Computed values

DFT-r2SCAN predicts that La2Rh4Ge3P [P-4m2] has a permittivity at 633 nm (ε1) of -0.15 and a permittivity at 633 nm (ε2) of 11.
DFT-r2SCAN gives the lanthanum gold silicide La2AuSi [P21/m] a permittivity at 633 nm (ε1) of 1.2 and a permittivity at 633 nm (ε2) of 19.
DFT-r2SCAN gives IrAl6Si2 [P-62m] a permittivity at 633 nm (ε1) of 16 and a permittivity at 633 nm (ε2) of 35.
DFT-r2SCAN gives SrAgSi2 [Cmcm] a permittivity at 633 nm (ε1) of 0.64 and a permittivity at 633 nm (ε2) of 13.
DFT-r2SCAN gives Mg2Ag3In intermetallic [Cmmm] a permittivity at 633 nm (ε1) of -12 and a permittivity at 633 nm (ε2) of 26.
DFT-r2SCAN gives the strontium lanthanum palladium germanide Sr2LaPd4Ge4 [Immm] a permittivity at 633 nm (ε1) of -5.3 and a permittivity at 633 nm (ε2) of 11.
DFT-r2SCAN gives Er5NiPb3 intermetallic [P63/mcm] a permittivity at 633 nm (ε1) of 2.4 and a permittivity at 633 nm (ε2) of 17.
DFT-r2SCAN predicts that MgHfZr intermetallic [P4/nmm] has a permittivity at 633 nm (ε1) of -6.7 and a permittivity at 633 nm (ε2) of 26.
DFT-r2SCAN predicts that Ca2Au7In intermetallic [P-4m2] has a permittivity at 633 nm (ε1) of -9.7 and a permittivity at 633 nm (ε2) of 10.
DFT-r2SCAN gives Ti4Co5Al [P4/mmm] a permittivity at 633 nm (ε1) of 14 and a permittivity at 633 nm (ε2) of 20.
DFT-r2SCAN predicts that the lanthanum nickel platinum antimonide LaNiPtSb2 [P4/nmm] has a permittivity at 633 nm (ε1) of -1.4 and a permittivity at 633 nm (ε2) of 16.
DFT-r2SCAN predicts that CaCuSn intermetallic [P-6m2] has a permittivity at 633 nm (ε1) of 8.9 and a permittivity at 633 nm (ε2) of 25.